First-principles data

Crystal & Symmetry & System & experiment & Functional & Result \\
\hline
Sc4Mn2Fe2Si3Ge & Pm & 2 + 2 superlattice & - & PBEsol & mean atomic volume 15 A^3/atom \\
Ta3Rh & Pm-3n & - & band gap 0 eV (A15, a metal, no gap) & MS-B86bl & theoretical band gap 0.0 eV \\